Simulation summary

alpha-quartz SiO2 (P3221), C on Si's site next to interstitial Li, in its lowest form at each charge | DD-r²SCAN (remark: the supercell may bias an open shell's anisotropy; not checked against measurements) | rate of change of formation energy with (001) in-plane biaxial tensile strain at charge 0: -29 meV/% | lowest slope of formation energy vs. tensile strain among defect orientations, uniaxial stress along [100], charge 0: -47 meV/% | highest slope of formation energy vs. tensile strain among defect orientations, uniaxial stress along [100], charge 0: 13 meV/%
amorphous InGaZnO4 with 6.9 OH/nm², gain peak (mostly the O-H stretch of OH bonded to Ga) in the infrared difference spectrum (after less before, reacting groups only, field normal to the surface, 20 cm-1 line width) of the step O-Si(SiCl3)Cl2* + H2O → O-Si(SiCl3)Cl(OH)* + HCl (earlier: Si2Cl6 binds at O-H and loses Cl as HCl; SiCl3 = trichlorosilyl), supercell cross-section 1.2 nm² | r²SCAN+rVV10 (remark: not checked against measurements; one small patch, and a learned potential made the glass; the product may have lower forms) | IR intensity gained per cell (single-line equivalent at equal height): 4.1 km/mol
gaseous Ir(allyl)(CO)2, name: (allyl)dicarbonyliridium | binary-encounter-Bethe (BEB) theory on G0W0 levels//ωB97X-D3(BJ) (remark: not checked against measurements) | total electron-impact ionization cross section at 50 eV: 20.0 Å² | total electron-impact ionization cross section at 70 eV: 21.2 Å² | total electron-impact ionization cross section at 100 eV: 20.8 Å² | total electron-impact ionization cross section at 200 eV: 16.9 Å² | total electron-impact ionization cross section at 500 eV: 10.1 Å² | total electron-impact ionization cross section at 1000 eV: 6.17 Å²
hexagonal Pd2Si (P-62m, hexagonal), Be-on-Pd substitution (BePd), most stable of the symmetry-inequivalent sites, chemical-potential limits from the pure elements or the onset of spontaneous vacancies, other compounds neglected | optB86b-vdW on r²SCAN geometries (remark: not checked against measurements) | heat of solution of bulk beryllium at the Pd-rich limit: 1.11 eV | heat of solution of bulk beryllium at the Si-rich limit: 0.10 eV
wurtzite GaN (P63mc), Fe on Ga's site next to P on N's site, charge -1, spin 2, about Cs symmetry, nucleus: Fe with 3 N at 1.99 to 2.07 Å and 1 P at 2.25 Å, part of the defect and with the most spin | HSE | spin-up minus spin-down electron count in the atom's Voronoi cell: 3.539 electrons | integrated s spin density inside the atomic PAW sphere: 0.024 electrons | p-projected spin magnetization within the atom's PAW sphere: 0.066 electrons | atomic d spin population ρd (PAW sphere): 3.355 electrons
reaction NiCp2* + H* → Ni(Cp)* + CpH* on Ni/Si-terminated NiSi(111) precovered with 2.6 H per nm², cell cross-section 1.54 nm^2 | harmonic transition-state theory on RPBE//rev-vdW-DF2 (remark: the layer rearranges into a higher form than its reference, and a lower one may exist; the path may rise further; the barrier may be too low, as DFT didn't follow the whole path; only an estimate, as no saddle converged; may be too fast, as any rise to the separated fragments isn't counted) | lg(kf/s⁻¹) at 200 °C, site-normalised, unit coverages: 3.3 | lg(kf/s⁻¹) at 300 °C, site-normalised, unit coverages: 5.0 | lg(kf/s⁻¹) at 400 °C, site-normalised, unit coverages: 6.2
amorphous In-Zn oxide (In:Zn = 2:1), O atom (bonded to 1 In and 2 Zn; to 2 In and 2 Zn without the defect; 3.93 Å from the defect) at an O vacancy holding one H (charge -1; as H on metal; the missing O was bonded to 4 In; nearest metals In at 2.0 Å, In at 2.2 Å, In at 2.3 Å, In at 2.6 Å and Zn at 3.5 Å) | r²SCAN (remark: such values missed their lab check; a learned potential made the glass; it may ionize in a larger cell; metals trap two of the electrons, and in HSE06 such forms are almost never as stable as charge +1; the sign means little, as η is near 1) | ¹⁷O C_Q: 3.47 MHz | quadrupole asymmetry parameter η: 0.92
amorphous Ta2O5 with 4.7 OH per nm², C atom (in C7H12HfNO; bonded to H, 2 C and Hf; one of 5 alike) of the adsorbed product of the step O-Hf(C5H5)(NMe2)2* + H2O → O-Hf(C5H5)(NMe2)(OH)* + HNMe2 (earlier: HfCp(NMe2)3 binds at O-H and loses NMe2 as HNMe2), coverage 0.79 per nm² | r²SCAN ΔSCF on r²SCAN+rVV10 geometries (remark: its lab check passed, but had no case like this; one small patch, and a learned potential made the glass; the surface is metastable, as it has a lower form; the product may have lower forms) | binding energy Eb of the carbon 1s level with respect to the vacuum level of the surface without adsorbates (calibrated to one measured line): 289.45 eV